Computed values

According to PBE0-D3(BJ), the gas-phase reaction Sn(NMe2)2(OiPr)2 → Sn(NMe2)(OiPr)2 + NMe2 (remark: not checked against measurements) has a bond dissociation enthalpy, ΔH_298 of 218.8 kJ mol⁻¹ and a reaction entropy at 298 K and 1 bar of 216 J/(mol K).

According to r2SCAN-D4//PBE0-D3(BJ), the gas-phase reaction NbCl5(OH2) → NbCl5 + H2O (remark: not checked against measurements) has a bond dissociation enthalpy, ΔH_298 of 63.3 kJ mol⁻¹.

According to ωB97M(2)//PBE0-D3(BJ), the gas-phase reaction Pd(dmae)2 → Pd(dmae) + dmae (dmae: 2-dimethylaminoethoxo) (remark: not checked against measurements; far from the other functionals) has a bond dissociation enthalpy, ΔH_298 of 432.7 kJ mol⁻¹.

At the r2SCAN-D4//PBE0-D3(BJ) level, the gas-phase reaction MgCp2 → MgCp + Cp (remark: not checked against measurements) shows a bond dissociation enthalpy, ΔH_298 of 326.4 kJ mol⁻¹.

At the r2SCAN-D4//PBE0-D3(BJ) level, the gas-phase reaction In(NMe2)2(OH) → In(NMe2)2 + OH (remark: not checked against measurements) shows a bond dissociation enthalpy, ΔH_298 of 323.6 kJ mol⁻¹.

At the r2SCAN-D4//PBE0-D3(BJ) level, the gas-phase reaction CoCp(cod) → CoCp + cod (cod: 1,5-cyclooctadiene) (remark: not checked against measurements) shows a bond dissociation enthalpy, ΔH_298 of 326.7 kJ mol⁻¹.

According to ωB97M(2)//PBE0-D3(BJ), the gas-phase reaction Sr(dmp)2 → Sr(dmp) + dmp (dmp: 3-dimethylaminopropyl) (remark: not checked against measurements) has a bond dissociation enthalpy, ΔH_298 of 242.5 kJ mol⁻¹.

According to r2SCAN-D4//PBE0-D3(BJ), the gas-phase reaction Mo(CO)5(NCMe) → Mo(CO)5 + MeCN (NCMe: acetonitrile) (remark: this method missed its lab check) has a bond dissociation enthalpy, ΔH_298 of 128.5 kJ mol⁻¹.